PBE0-D3(BJ)//ωB97X-D3(BJ) predicts that the pre-reaction complex for the gas-phase abstraction reaction AlH(CH3)2 + NH2 → AlH(CH2)(CH3) + NH3 (S = 1/2) (remark: not checked against measurements) has an enthalpy relative to the separated reactants at 298 K of -139.2 kJ/mol.
r2SCAN meta-GGA predicts that an In atom (bonded to 5 O; 3.35 Å from the defect) at an O vacancy holding two H (charge 0; as two H on metals; the missing O was bonded to 4 In; nearest metals In at 2.0 Å, In at 2.1 Å, In at 2.9 Å, In at 3.2 Å and In at 3.6 Å) in In2O3 in the amorphous phase (remark: such values missed their lab check, which had only other elements; a learned potential made the glass; the structure isn't a minimum in HSE06) has a QCC C_Q for In-115 of 241 MHz and a quadrupole asymmetry parameter η of 0.42.